## tetragonal SrMg2Ag2 [No. 139]
HISS results
bulk modulus B: 38 GPa

## TiNiSi-type TiPtGe
PBEsol results
atomic volume: 15.3 Å3/atom